{"compound": "hydroxylated (101) surface of α-cristobalite SiO2, 4.9 OH nm⁻², all single silanols", "system": "reaction O-H* + SiMe3(NEt2) → O-SiMe3* + HNEt2 (first ligand exchange), 1.63 nm² cell", "method": "ωB97M-V//r²SCAN+rVV10 with a CCSD(T) cluster correction", "remark": "r2SCAN+rVV10 missed its lab check on barriers; the saddle covers only part of the step", "forward reaction barrier from the adsorbed state [eV]": 0.56, "apparent barrier referenced to separated reactants [eV]": -0.43, "reverse barrier from the adsorbed products [eV]": 1.06, "effective energy barrier including the desorption step (largest climb from any state to any later state) [eV]": 0.56}
{"compound": "Si(100)-(2×1):H with one H per dimer atom", "system": "reaction Si(nPr)(OMe)3 → Si(nPr)(OMe)2* + OMe* (opening one of the surface's Si-Si bonds; Si(nPr)(OMe)3 = trimethoxy(propyl)silane), 1.18 nm² cell", "method": "HSE06-D3(BJ)//r²SCAN+rVV10", "remark": "r2SCAN+rVV10 missed its lab check on barriers", "transition-state energy relative to the adsorbed state [eV]": 1.72, "transition-state energy referenced to the reactants at infinite separation [eV]": 1.09}